Calculated properties

a mean-field microkinetic model on r²SCAN+rVV10//rev-vdW-DF2 (worse than guessing on published processes) run on thermal ALD of NiSi on Ni/Si-terminated NiSi(010) (axes b < a < c) from Ni(iPr-amd)2, then SiHCl3, then H2, doses: 10 Pa for 2 s then 100 Pa for 10 s then 100 Pa for 10 s, with 5 s purges, iPr-amd: N,N'-diisopropylacetamidinate (remark: this model missed its lab check; growth from the precursor alone may be false; the precursor already loosens a ligand as it lands; the model has no sink for the precursor's carbon, so any that stays limits growth; some by-products' volatility is assumed; saturation is unsure, as dense layers rebuild the surface; self-limited growth, off the film's composition, with solid Si3N4 favoured) finished: net growth per cycle of nickel at a deposition temperature of 300 °C = 0.75 atoms/nm², net growth per cycle of silicon at a deposition temperature of 300 °C = 0.37 atoms/nm²